DFT results

With DFT (PBEsol), we obtain for silicon at the phosphorus position (Si_{P}) in Al2In2PAs3 (space group #115) (1/4 substitution) (remark: doubtful) a total spin moment per cell of 0.244 Bohr magnetons and a largest on-site spin moment of 0.051 Bohr magnetons. Calculations on a neutral hydrogen interstitial (H_{i}) in Cr2ScRbO8 (space group #12) (48-atom supercell) with TASK yield a total spin moment per cell of 1 Bohr magnetons and a largest on-site spin moment of 1.012 Bohr magnetons. Calculations on a neutral vacancy on the chlorine sublattice (V_{Cl}) in AuRb2Cl (space group #166) (28-atom supercell) with HLE17 (remark: doubtful) yield a total spin moment per cell of 1 Bohr magnetons. With r2SCAN+rVV10, we obtain for neutral interstitial oxygen (O_{i}) in Pt3MnO6 (space group #65) (30-atom supercell) (remark: not the ground state) a total spin moment per cell of 15 Bohr magnetons and a largest on-site spin moment of 4.278 Bohr magnetons. With DFT (r2SCAN), we obtain for a neutral vacancy on the indium sublattice (V_{In}) (site 2 of 3) in AlInN2 (space group #8) (32-atom supercell) a total spin moment per cell of 3 Bohr magnetons and a largest on-site spin moment of 0.644 Bohr magnetons. Calculations on Pd substituting for Bi in Ba2BiTaO6 (space group R-3) (1 in 4) with DFT (PBEsol) (remark: doubtful) yield a total spin moment per cell of 0.388 Bohr magnetons and a largest on-site spin moment of 0.240 Bohr magnetons. With DFT (r2SCAN), we obtain for a neutral hydrogen interstitial (H_{i}) in beryllium monoxide (BeO) (space group #176) (36-atom supercell) a total spin moment per cell of 1 Bohr magnetons and a largest on-site spin moment of 0.374 Bohr magnetons. Calculations on selenium at the bromine position (Se_{Br}) in KHBr2 (space group #140) (1/16 substitution) with DFT (r2SCAN) yield a total spin moment per cell of 1 Bohr magnetons. Calculations on cadmium at the aluminum position (Cd_{Al}) in aluminium orthovanadate (AlVO4) (space group #216) (1/8 substitution) with vdW-DF yield a total spin moment per cell of 1 Bohr magnetons and a largest on-site spin moment of 0.093 Bohr magnetons. With AM05, we obtain for Rh substituting for Cd in stannite Cu2CdGeSe4 (space group I-42m) (1 in 5) (remark: doubtful: the moment doesn't fit the electron count, so bands are partly filled on this k-mesh) a total spin moment per cell of 0.629 Bohr magnetons and a largest on-site spin moment of 0.219 Bohr magnetons. With DFT (PBEsol), we obtain for a neutral vacancy on the bromine sublattice (V_{Br}) in NaKTeBr6 (space group #149) (27-atom supercell) a total spin moment per cell of 1 Bohr magnetons and a largest on-site spin moment of 0.370 Bohr magnetons. Calculations on N substituting for O (site 15 of 15) in Al10Ge2O19 (space group Cmc21) (1 in 38) with DFT (LDA) yield a total spin moment per cell of 1 Bohr magnetons and a largest on-site spin moment of 0.517 Bohr magnetons.